| Formula | Symmetry | Case | Method | Remark | A_iso(¹⁹⁵Pt) [MHz] |
|---|---|---|---|---|---|
| diamond cubic Si | Fd-3m | Pt on Si's site next to Sn on Si's site, charge +1, spin 1/2, about Cs symmetry, nucleus: Pt with 3 Si at 2.34 to 2.35 Å and 1 Sn at 2.59 Å, part of the defect, 2.35 Å from the atom with the most spin | PBEsol on HSE06 geometries | transition-metal guests' couplings missed their lab check; much of the isotropic part may be the PAW potential's error; the orbital term is left out, and may be large | -44.5 |
| antiferrodistortive SrTiO3 | - | platinum-for-titanium substitution (Pt_Ti), charge -1, spin 1/2, about C1 symmetry, nucleus: Pt with 6 O at 2.00 to 2.17 Å, part of the defect and with the most spin | hybrid DFT (HSE06) | transition-metal guests' couplings missed their lab check; much of the isotropic part may be the PAW potential's error; some of the distortion may be the host's own; the orbital term is left out, and may be large | -163 |